Within transition-state theory on CCSD(T)//PBE0-D3(BJ), the gas-phase reaction AsH2(NHMe) → AsH3 + HN=CH2 (remark: not checked against measurements) is found to have a log10 k_uni (s⁻¹) in the high-pressure limit at 200 °C of -16.2, a log10 k_uni (s⁻¹) in the high-pressure limit at 300 °C of -11.1 and a log10 k_uni (s⁻¹) in the high-pressure limit at 400 °C of -7.5.
Within transition-state theory on ωB97M(2)//PBE0-D3(BJ), the gas-phase reaction SnMe3(NEtMe) → SnMe3(NHMe) + C2H4 (remark: not checked against measurements) is found to have a log10 k_uni (s⁻¹) in the high-pressure limit at 200 °C of -14.5, a log10 k_uni (s⁻¹) in the high-pressure limit at 300 °C of -9.6 and a log10 k_uni (s⁻¹) in the high-pressure limit at 400 °C of -6.1.
Within transition-state theory on CCSD(T)//PBE0-D3(BJ), the gas-phase reaction InMe2(iPr) → InHMe2 + propene (remark: not checked against measurements) is found to have a log10 k_uni (s⁻¹) in the high-pressure limit at 200 °C of -4.7, a log10 k_uni (s⁻¹) in the high-pressure limit at 300 °C of -1.7 and a log10 k_uni (s⁻¹) in the high-pressure limit at 400 °C of 0.4.
the gas-phase reaction Pb(OiPr)4 → PbH(OiPr)3 + Me2CO was studied in transition-state theory on ωB97M(2)//PBE0-D3(BJ) (remark: not checked against measurements), where its log10 k_uni (s⁻¹) in the high-pressure limit at 200 °C equals -5.4, its log10 k_uni (s⁻¹) in the high-pressure limit at 300 °C equals -1.9 and its log10 k_uni (s⁻¹) in the high-pressure limit at 400 °C equals 0.6.
the gas-phase reaction ZnMe(NHEt) → ZnMe(NH2) + C2H4 was studied in transition-state theory on CCSD(T)//PBE0-D3(BJ) (remark: not checked against measurements), where its log10 k_uni (s⁻¹) in the high-pressure limit at 200 °C equals -16.2, its log10 k_uni (s⁻¹) in the high-pressure limit at 300 °C equals -11.0 and its log10 k_uni (s⁻¹) in the high-pressure limit at 400 °C equals -7.4.
Within transition-state theory on r2SCAN-D4//PBE0-D3(BJ), the gas-phase reaction SbH2(OtBu) → SbH + tBuOH (remark: not checked against measurements; the products need a change of spin) is found to have a log10 k_uni (s⁻¹) in the high-pressure limit at 200 °C of -6.5, a log10 k_uni (s⁻¹) in the high-pressure limit at 300 °C of -3.1 and a log10 k_uni (s⁻¹) in the high-pressure limit at 400 °C of -0.6.
Within transition-state theory on PBE0-D3(BJ), the gas-phase reaction W(NtBu)2(NMe2)2 → W(NtBu)2H(NMe2) + MeN=CH2 (remark: not checked against measurements) is found to have a log10 k_uni (s⁻¹) in the high-pressure limit at 200 °C of -11.6, a log10 k_uni (s⁻¹) in the high-pressure limit at 300 °C of -7.4 and a log10 k_uni (s⁻¹) in the high-pressure limit at 400 °C of -4.4.
Within transition-state theory on ωB97M(2)//PBE0-D3(BJ), the gas-phase reaction SnCl3(NEt2) → SnCl3(NHEt) + C2H4 (remark: not checked against measurements) is found to have a log10 k_uni (s⁻¹) in the high-pressure limit at 200 °C of -18.1, a log10 k_uni (s⁻¹) in the high-pressure limit at 300 °C of -12.6 and a log10 k_uni (s⁻¹) in the high-pressure limit at 400 °C of -8.7.